First-principles data

LaAlNpO6 (space group P-31c, No. 163) / DFT-r2SCAN / m_e* 12.00 m0